PBEsol on HSE06 geometries predicts that scandium at the zirconium position paired with an oxygen vacancy defect (Sc_Zr–Vac_O) in baddeleyite (ZrO2) (charge 0, spin 1/2, on the O site with 3 Zr at a mean 2.09 Å, about C1 symmetry, nucleus: Zr with 6 O at 2.04 to 2.26 Å, 3.45 Å from the atom with the most spin) (remark: hardly checked against measurements for such a metal; much of the isotropic part may be the PAW potential's error; the isotropic part is numerically unsure by about 3 MHz; the orbital term is left out, and may be large; the isotropic part lacks core polarization) has a ⁹¹Zr Fermi contact term A_iso of -42.6 MHz.